Sr2LuTaO6 (space group R-3) was studied in HSE, where its energy of formation equals -3.28 eV per atom. Within r²SCAN, the potassium sodium aluminum phosphide K₂NaAlP₂ (space group Ibam, No. 72) is found to have a net moment of 0.00 μB per atom. FeVMoO7 (space group R3) was studied in r²SCAN+U, where its net moment equals 0.00 μB per atom. Within r²SCAN, the magnesium tungsten nitride Mg₂WN₃ (space group C2/c, No. 15) is found to have a density of 6.44 g/cm³, an energy above competing phases of 137 meV/atom, a cohesive energy of 5.23 eV/atom and a states at Fermi level of 0.07 per eV per atom. Within r²SCANh, the copper cobalt sulfide CuCo₃S₄ (space group I4̄2m, No. 121) is found to have a density of 4.22 g/cm³. Within r²SCAN, the lithium titanium vanadium oxide LiTiVO₅ (space group Aem2, No. 39) is found to have a net moment of 0.00 μB per atom. the calcium uranium oxide Ca₃U₂O₉ (space group C2/c, No. 15) was studied in r²SCAN+rVV10, where its density equals 5.66 g/cm³ and its cohesive energy equals 6.43 eV/atom. Ta₂CN (space group P6₃/mmc, No. 194) was studied in r²SCAN, where its bulk modulus equals 341 GPa. the cesium cobalt selenide Cs₂CoSe₂ (space group Ibam, No. 72) was studied in r²SCAN+rVV10, where its largest atomic moment equals 2.31 μB, its magnetisation equals 0.00 T and its lead of parallel spins over the best other order equals -98 meV per magnetic atom. the cerium yttrium sulfide CeYS₂ (space group R3̄m, No. 166) was studied in GGA-PBE, where its energy of formation equals -2.06 eV per atom. Within PBEsol, harmonic, the rubidium silver fluoride RbAg₂F₇ (space group C2/c, No. 15) is found to have a lowest optical phonon at Γ (negative if imaginary) by PBEsol of 28 cm⁻¹, a highest phonon at Γ without the LO shift by PBEsol of 588 cm⁻¹, a lowest phonon among the waves that double the cell (negative if imaginary) by PBEsol of 22 cm⁻¹, a most imaginary phonon (negative, or 0 if there is none) by PBEsol of 0 cm⁻¹, a top of the phonon spectrum by PBEsol of 612 cm⁻¹ and a mean phonon frequency by PBEsol of 233 cm⁻¹. the cesium manganese chromium oxide Cs₂MnCrO₄ (space group I4̄, No. 82) was studied in r²SCAN+rVV10, where its density equals 4.97 g/cm³, its energy above competing phases equals 33 meV/atom and its cohesive energy equals 4.55 eV/atom. Within r²SCAN, PbSbO₂I (space group P4/mmm, No. 123) is found to have a density of 7.51 g/cm³, an energy above competing phases of 82 meV/atom and a cohesive energy of 3.60 eV/atom. AcCuSn intermetallic (space group I4₁md, No. 109) was studied in r²SCAN, where its shear modulus equals 27.1 GPa and its Young's modulus equals 71.5 GPa. Within G₀W₀@r²SCAN, Sc3SBr7 (space group P3m1) is found to have a calculated excess of the least direct gap over the band gap by G0W0, before the exciton of 0.02 eV. MgCN₂ (space group R3̄m, No. 166) (NM calculation) was studied in r²SCAN+rVV10, where its energy of formation equals -0.79 eV per atom. As measured, MgCN2 (R-3m) has a formation enthalpy of -60.3 kcal/mol (298 K). Within r²SCAN, ThCuGa intermetallic (space group I4₁md, No. 109) is found to have a bulk modulus of 101 GPa. the potassium zinc phosphide KZnP (space group P6₃/mmc, No. 194) was studied in evGW0 from r²SCAN, where its least direct gap by evGW0 equals 2.06 eV. ZrSiO₄ (space group I4₁/amd, No. 141) was studied in GGA-PBE, where its density equals 4.53 g/cm³, its energy above competing phases equals -14 meV/atom and its cohesive energy equals 6.99 eV/atom. In experiments on it, the density is 4.6 g/cm³ (zircon, natural zircon sand grains). Within r²SCAN+rVV10, Cs2MgCrCl6 (space group C2/m) is found to have an energy of formation of -2.11 eV per atom. Within r²SCAN, the calcium copper oxide CaCuO₂ (space group Cmcm, No. 63) is found to have a density of 4.52 g/cm³, an energy above competing phases of 18 meV/atom and a cohesive energy of 4.91 eV/atom. Within r²SCAN+rVV10, the radium barium bromide RaBa₂Br₆ (space group Immm, No. 71) is found to have a calculated least direct gap of 5.14 eV. Within r²SCAN, the cesium dysprosium oxide Cs₂Dy₄O₇ (space group P3̄1m, No. 162) is found to have a density of 7.18 g/cm³ and an energy above competing phases of 45 meV/atom. La3FeSb6 (space group C2/m) was studied in r²SCAN, where its largest atomic moment equals 2.90 μB, its magnetisation equals 0.00 T, its size of the spin polarisation at Fermi level equals 0.0 % and its lead of parallel spins over the best other order equals -80 meV per magnetic atom. the rubidium titanium chloride RbTiCl₃ (space group P6₃/mmc, No. 194) was studied in r²SCAN+rVV10, where its largest atomic moment equals 1.33 μB and its magnetisation equals 0.00 T. Sc₂Re₃Fe intermetallic (space group P6₃/mmc, No. 194) was studied in r²SCAN, where its volume equals 16.5 Å³ per atom. Within r²SCAN+rVV10, the actinium mercury nitride AcHgN (space group C2/m, No. 12) is found to have a net moment of 0.00 μB per atom. half-Heusler MgNaP (space group F4̄3m, No. 216) was studied in r²SCANh, where its calculated band gap equals 2.59 eV. Within r²SCAN+rVV10, VWSe2Cl2 (space group P3m1) is found to have a net moment of 0.00 μB per atom. Within HSE, B₃AsS₆ (space group R3, No. 146) is found to have a calculated band gap of 3.15 eV. Within r²SCAN+rVV10, AlHSe (space group Pbca, No. 61) is found to have a net moment of 0.00 μB per atom. Ta₄EuC₄N (space group R3m, No. 160) was studied in r²SCAN, where its bulk modulus equals 267 GPa.